Computed values

Compound & Space group & System & Functional & Relative change in volume ΔV/V_0 [%] \\
\hline
MgCdC12 & P6/mmm, No. 191 & at 15 GPa & DFT-PBEsol & -19.86 \\